DFT results

Compound	Symmetry	Functional	Hyperbolic bandwidth [eV]	Average interband dielectric loss factor ε″ over the 800–2500 nm band
Sr2MgZn3	Imm2	r2SCAN meta-GGA	0.00	30